First-principles data

Formula & Space group & System & Functional & Remark & Ionisation energy [eV] \\
\hline
YScCu2O4 & P-3m1 & (11-20) surface, 8.4 Å film & optPBE-vdW & - & 4.19 \\
ordered Si$_{0.5}$Ge$_{0.25}$Sn$_{0.25}$ & No. 40 & (100) surface plane, 8.0 Å film, hydrogen-capped & LDA & - & 4.51 \\
CoSnF$_6$ & No. 148 & (10$\bar{1}$0) surface plane, 7.6 Å film & HSE06 & - & 8.20 \\
magnesium indium selenide & No. 121 & (101) surface plane, 20.7 Å film & LDA & - & 6.10 \\
CsYbS$_2$ & No. 166 & (11$\bar{2}$0) surface plane, 5.9 Å film & GGA-PBEsol & 4f levels left out & 3.88 \\
CsNaPtAs$_2$ & No. 63 & (100) surface plane, 10.2 Å film & HSE06 & - & 2.47 \\
ordered In$_{0.25}$Al$_{0.75}$As & No. 156 & (11$\bar{2}$0) surface plane, 10.2 Å film & LDA & - & 5.33 \\
ordered CdS$_{0.5}$Te$_{0.5}$ & No. 160 & (11$\bar{2}$0) surface plane, 4.4 Å film & r²SCAN & - & 5.92 \\